DFT results

formula; symmetry; system; method; remark; formation energy per atom [eV per atom]
TiPt2Se3Te3; #156; -; OFR2; doubtful: it includes the strain energy of another functional's geometry; -0.5
CH7Ga3O; P-1; -; DFT (LDA); doubtful: it includes the strain energy of another functional's geometry; 0.1
TaMo2CN2; #156; -; DFT (LDA); doubtful: it includes the strain energy of another functional's geometry; -1.0
Co6Sn5Al; #65; spins ferromagnetic; DFT-r2SCAN; -; 0.1
Ga3BN2P2; #156; -; DFT-PBEsol; -; -0.3
MnCoPt6Ni6; #8; -; DFT-PBEsol; -; 0.0
CdAs2S4; R-3m; -; r2SCAN+D3(BJ); -; -0.3
BaCa3S4; #65; P-1 order; DFT-r2SCAN; -; -2.4
ScMnPd2; #123; -; DFT (LDA); -; -0.5
CoPd2Ni4; #160; -; MACE-MPA-0 (machine-learned potential); -; 0.1
Pd2Te; #194; -; r2SCAN+rVV10; doubtful: it includes the strain energy of another functional's geometry; -0.2
CoNiInSb; #51; -; DFT-HSE06; doubtful: it includes the strain energy of another functional's geometry; -0.1
C22H12Se4; #2; -; HSE06+D3(BJ); doubtful: it includes the strain energy of another functional's geometry; 0.1
W6CoMn2Ni3; #99; -; DFT-PBEsol; -; 0.1
LuMnRh2; #47; -; DFT-r2SCAN; doubtful: it includes the strain energy of another functional's geometry; -0.7
TaCo3; #166; -; DFT-PBEsol; -; -0.3